Formula  System  Method  Remark  Result
the aqueous cleavage of the Si-O bond of SiF3-OHf(OH)3 (a cluster model of a silicate of Hf) by HF2⁻  3 further explicit waters, etchant at 1 mol/L, associative path  ωB97M-V/C-PCM//B3LYP-D4  this method missed its lab check; includes the metal's uptake of water; the metal may hold too few waters; forms with a further bridge, which can be much lower, were left out  Int3 adduct free energy vs. free reactants (25 °C) -113.9 kJ/mol; ΔG(TS4) vs. separated reactants (Si–O cleavage, 25 °C) -64.2 kJ/mol; ΔG(separated reactants → product complex) at 25 °C -100.7 kJ/mol
H₃PO₄-facilitated water attack on cluster-modeled SiO₂ (Si(OH)₃-OSiH₃) with Si-O bond rupture in an aqueous medium  3 further explicit waters, etchant at 1 mol/L, associative path  ωB97M-V/SMD//B3LYP-D4  this method missed its lab check  Int3 adduct free energy vs. free reactants (25 °C) 69.1 kJ/mol
aqueous SiF₃-OSiH₃ + H₃PO₄ reaction (Si–O cleavage, SiO₂ cluster model)  6 further explicit waters, etchant at 1 mol/L, associative path  r2SCAN-D4/SMD//B3LYP-D4  this method missed its lab check  Int3 adduct free energy vs. free reactants (25 °C) 15.3 kJ/mol; ΔG(TS4) vs. separated reactants (Si–O cleavage, 25 °C) 37.8 kJ/mol; ΔG(separated reactants → product complex) at 25 °C 24.6 kJ/mol
H₂SO₄-facilitated splitting of the Si–N linkage of Si(NHSiH₃)₂(OH)-NHSiH₃ (a molecular model of silicon nitride) by water in aqueous media  3 further explicit waters, etchant at 1 mol/L, its parts already together, associative path  r2SCAN-D4/SMD//B3LYP-D4  this method missed its lab check  Int3 adduct free energy vs. free reactants (25 °C) -7.1 kJ/mol
rupture of the Si–N linkage upon HF₂⁻ attack on Si(NH₂)₂(OH)–NHSiH₃ (a molecular model of silicon nitride) in aqueous media  1 further explicit water, etchant at 1 mol/L, associative path  PBE0-D3(BJ)/SMD//B3LYP-D4  this method missed its lab check; with so few waters the separated reactants lie too high, so the etchant seems too reactive  Int3 adduct free energy vs. free reactants (25 °C) 47.2 kJ/mol; ΔG(TS4) vs. separated reactants (Si–N cleavage, 25 °C) 50.0 kJ/mol; ΔG(separated reactants → product complex) at 25 °C -23.1 kJ/mol
the aqueous cleavage of the Si-N bond of Si(NH2)2(OH)-NH2 (a cluster model of silicon nitride) by HO2⁻ (keeping its O-O bond)  3 further explicit waters, etchant at 1 mol/L, associative path  ωB97M-V/C-PCM//B3LYP-D4  this method missed its lab check  Int3 adduct free energy vs. free reactants (25 °C) 8.9 kJ/mol; ΔG(TS4) vs. separated reactants (Si–N cleavage, 25 °C) 3.1 kJ/mol; ΔG(separated reactants → product complex) at 25 °C -25.6 kJ/mol
reaction Si(OH)₃-OGa(OH)₂(H₂O) + HF + H₃O⁺ (aqueous Si–O cleavage, Ga silicate cluster model)  3 further explicit waters, etchant at 1 mol/L, its parts already together, associative path  r2SCAN-D4/SMD//B3LYP-D4  this method missed its lab check; includes the metal's uptake of water; the metal may hold too few waters; forms with a further bridge, which can be much lower, were left out  Int3 adduct free energy vs. free reactants (25 °C) -20.9 kJ/mol; G_rel of the 4th TS (H transfer, 25 °C, zero at separated reactants) -14.0 kJ/mol; ΔG for forming the fourth intermediate, an adduct, from the isolated reactants at 25 °C -41.6 kJ/mol; ΔG(TS5, Si-O breaking) at 25 °C relative to separated reactants -15.3 kJ/mol; ΔG(separated reactants → product complex) at 25 °C -46.5 kJ/mol